TASK on r²SCAN geometries run on Si (Fd-3m) doped with 0.781 at.% substitutional Bi (3.9×10²⁰ cm⁻³), periodic array of neutral dopants, at the undoped r2SCAN lattice, no spin-orbit coupling (remark: not checked against measurements) finished: Fermi level relative to the conduction band minimum = 0.157 eV
HSE06 run on La3InC in Pm-3m, r2SCAN structure finished: mean Fermi velocity v_F = 3.21 ×10⁵ m/s
B2GP-PLYP-D3(BJ)//ωB97X-D3(BJ) run on RuO₂I⁻ + I dissociation channel of electron attachment to an isolated RuO₂I₂ molecule (remark: not checked against measurements) finished: thermochemical threshold at 0 K = -1.30 eV
HSE06 run on Nb on W's site in free-standing monolayer WSe2 (2H) under 4% biaxial tension finished: thermodynamically stable charge state with the Fermi level at mid-gap = -1 e, highest accessible stable charge state q = 0.00 e, most negative stable charge state = -1 e
PBEsol ΔSCF on r²SCAN+rVV10 geometries run on (1̄11)-oriented monoclinic ZrO₂ after surface hydroxylation (4.5 × 10¹⁴ OH/cm² in bridging sites), surface O atom (bonded to H and Zr; accepting an H bond from N; 0.4 Å above the adsorbate-free surface's top heavy atom) beside intact adsorbed SiMe3(NHSiMe3), coverage 0.75 per nm² (remark: its lab check passed, but had no case like this; a bond of the surface opens) finished: O 1s core-level binding energy (CLBE, from the surface's pre-adsorption vacuum level, aligned to one measured peak) = 535.58 eV, E_B(O 1s) − E_B(substrate O 1s) = 0.75 eV
r²SCAN-D4/SMD//B3LYP-D4 run on aqueous cleavage of the Si-C bond of Si(OH)3-CH=CH2 (a cluster model of a low-k film, as made or after a plasma) by OH⁻, 3 further explicit waters, etchant at 1 mol/L, associative path (remark: this method missed its lab check) finished: ΔG(separated reactants → reactant complex) at 25 °C = -14.5 kJ/mol, G_rel of the 1st TS (forming Si–O bond, 25 °C, zero at separated reactants) = 44.3 kJ/mol, G_rel of the intermediate (adduct, 25 °C, separated reactants as reference) = 27.5 kJ/mol, Gibbs free energy change ΔG on going from the separated reactants to the second TS (Si–C scission and hydrogen transfer) at 25 °C = 99.5 kJ/mol, relative Gibbs energy of the post-reaction complex (25 °C, separated reactants as zero) = -103.4 kJ/mol
r²SCAN+rVV10 run on a single Mn adatom on bare TiN(100) (remark: this method missed its lab check on metal adatoms; the program warned about an electronic state) finished: adatom adsorption energy, E_ads = E(slab+atom) − E(slab) − E(atom) = -1.601 eV
DD-PBE0 on HSE06 geometries run on beta-trisilicon tetranitride, complex of an oxygen interstitial and an oxygen interstitial, charge -1, spin 1/2, about C1 symmetry, nucleus: Si with 1 O at 1.59 Å and 3 N at 1.69 to 1.71 Å, 1.71 Å from the atom with the most spin (remark: the isotropic part lacks core polarization) finished: ²⁹Si isotropic hyperfine coupling constant = 22.6 MHz, A_dip(²⁹Si) (A∥ = A_iso + 2A_dip) = -1.93 MHz
rev-vdW-DF2 run on the reaction BOC(CH3)(CHC(CH3)(O))* → acac* + B* on Ni(111), acac: acetylacetonate (remark: this method missed its lab check) finished: forward barrier E_a,fwd, referenced to the adsorbed reactant = 1.78 eV
PBEsol + Landauer transport run on fluorite-type NiSi₂(111)/O (3.2 nm⁻²)/NiSi₂(111) junction with both leads Si-terminated, listed from the bottom up, close-packed rows parallel, the two leads twinned (remark: the same calculation in r2SCAN missed its lab check on sharp joins of pure metals; an idealized interface) finished: specific resistance = 5.31 fΩ m², mean electron reflection probability = 76.4 %, Landauer conductance per unit area = 0.1439 ×10¹⁵ S/m²
r²SCAN+rVV10 run on amorphous Al₂O₃ with 7.2×10¹⁴ OH/cm², dicarbonyl(methylcyclopentadienyl)(nitrosyl)molybdenum adsorbed on a full inhibitor layer of acetylacetone (enol) (bound by Hacac + OH* → C5H7O2* + H2O; 3.6 per nm²), less one molecule per cell,, 1.11 nm² cell (remark: not checked against measurements; one patch of a glass that a learned potential made; the slab has a lower form) finished: E_ads of the molecule (negative = bound) = -0.67 eV
HSE06 on r²SCAN+rVV10 geometries run on antiparallel bilayer of H-WTe2 on H-MoTe2 in AbA BaB stacking, sites lettered from the bottom, anions in capitals, strained to a common lattice (remark: not checked against measurements) finished: calculated band gap E_g = 1.32 eV
rev-vdW-DF2 run on adsorbed BH₂Cl on Mo(110) finished: adsorption zero-point energy difference, adsorbed minus free state = 0.03 eV, total net Bader charge summed over the adsorbate atoms = -0.76 e, adsorbate-induced work function change, one adsorbate per 1.12 nm² = -0.11 eV, highest harmonic vibrational frequency of the adsorbate = 1990 cm-1
CCSD(T)//ωB97X-D3(BJ) run on gas-phase dissociative ionization e⁻ + Al(MeCp)Me → Al(MeCp) + CH3⁺ + 2 e⁻ (remark: not checked against measurements) finished: thermochemical threshold at 0 K = 10.81 eV
CCSD(T)//ωB97X-D3(BJ) run on the gas-phase dissociative ionization e⁻ + IrOBr3 → IrBr3 + O⁺ + 2 e⁻ (remark: not checked against measurements; some of this molecule's thresholds have a large triples correction) finished: thermochemical threshold at 0 K = 17.61 eV
binary-encounter-Bethe (BEB) theory on Hartree-Fock orbitals with an ωB97M-V threshold run on gaseous SiH2(OtBu), name: (tert-butoxo)dihydridosilicon (remark: not checked against measurements) finished: Maxwell-averaged electron ionisation rate coefficient ⟨σv⟩ at T_e = 2 eV = 4.9e-16 m³/s, Maxwell-averaged electron ionisation rate coefficient ⟨σv⟩ at T_e = 3 eV = 3.2e-15 m³/s, Maxwell-averaged electron ionisation rate coefficient ⟨σv⟩ at T_e = 5 eV = 1.9e-14 m³/s, Maxwell-averaged electron ionisation rate coefficient ⟨σv⟩ at T_e = 10 eV = 1e-13 m³/s
B3LYP-D4/C-PCM run on first intermediate of In–P bond scission in InCl₂(H₂O)-PH₂ (InP cluster model) by HF in water, 3 further explicit waters, etchant at 1 mol/L, a path on which the metal first binds the new group; at this point: with the bond whole and a new group other than water on the metal finished: interatomic distance r(In-P) for the bond to the departing group = 2.504 Å, d(In–F) of the new bond = 2.109 Å, angle between the newly formed bond and the leaving-group bond = 112 deg
RPBE//rev-vdW-DF2 run on formation of SiCl* and Cl* from SiCl₂* on the Co/Si-terminated CoSi(100) slab with O preadsorbed at an areal density of 10.2 nm⁻², 1.17 nm² cell (remark: the layer has a lower arrangement that the search missed; the saddle has no imaginary mode on a rigid slab; the surface itself rearranges; the layer rearranges into a lower form than its reference; may include a further rebuilding of the surface) finished: E_TS relative to the gas-phase reactant = -1.19 eV, difference in gas-referenced transition-state energy between the covered and clean surfaces (covered − clean) = 0.17 eV
HSE06 on r²SCAN geometries run on a-InGaZnO (In:Ga:Zn = 2:2:1), O atom (bonded to 2 In and 1 Ga at 1.89 to 2.25 Å), defect-free, quenched sample 6 (remark: such values missed their lab check; a learned potential made the glass) finished: electric quadrupole coupling constant C_Q of the O-17 nucleus = 4.67 MHz
PBEsol run on (2×1)-reconstructed Si(100) surface with each dimer atom capped by a single H, band of the twist of CH2 bonded to C and N (3 modes per cell) at the reacting site after the step Si-H* + Hf(NEtMe)4 → Si-Hf(NEtMe)3* + HNEtMe, 1.2 nm² cell (remark: the product may have lower forms) finished: intensity-weighted harmonic frequency ΣI_iω_i/ΣI_i = 1279 cm-1
DD-PBE0 on HSE06 geometries run on alpha-quartz silicon dioxide in P3₂21, no. 154, complex of a copper interstitial and a carbon dopant on a silicon site, charge 0, spin 1/2, about C2 symmetry, nucleus: O with 1 Si at 1.58 Å and 1 Cu at 1.78 Å, 1.78 Å from the atom with the most spin, mean of 2 alike finished: isotropic ¹⁷O hyperfine constant A_iso = -34.2 MHz, anisotropic ¹⁷O hyperfine coupling constant b (A∥ = a + 2b) = -10.2 MHz, oxygen-17 quadrupole coupling constant (QCC) = -3.71 MHz, spin density integrated over the atom's Voronoi cell = 0.053 electrons
r2SCAN run on a-InGaZnO (In:Ga:Zn = 1:1:4), Zn atom (bonded to 4 O; 3.80 Å from the defect) at an O vacancy holding two H (charge 0; as two H on metals; the missing O was bonded to 2 Ga and 1 Zn; nearest metals Zn at 1.9 Å, Ga at 1.9 Å, Ga at 2.1 Å, Ga at 3.0 Å and Ga at 3.1 Å) (remark: not checked against measurements; a learned potential made the glass; includes a lasting rearrangement of the glass; with the core hole its sign may differ) finished: Zn 1s binding energy shift in the initial-state approximation, relative to the Zn mean in the pristine film = -0.15 eV, initial-state chemical shift of the Zn 1s XPS binding energy from the same atom's defect-free value = -0.08 eV
ωB97X-D3(BJ) run on gaseous Ti(CH3CH(CH3)O)Cl3 finished: permanent dipole moment = 4.30 D
r²SCAN+rVV10//rev-vdW-DF2 run on CH₃N(CH)CH₃(ads) → N(CH₃)₂(ads) + CH(ads) on Al₃Ti(110) with Al termination (remark: not checked against measurements) finished: reaction energy relative to isolated adsorbed species, without coadsorbate interactions = -0.91 eV